First-principles data

PtTe [R-3m, #166] by r²SCAN+rVV10 → real relative permittivity (n² − k²) at 633 nm -4.0, imaginary relative permittivity (2nk) at 633 nm 25
Zn5Au6Ni [Immm, #71] by r²SCAN → real relative permittivity (n² − k²) at 633 nm -19, imaginary relative permittivity (2nk) at 633 nm 14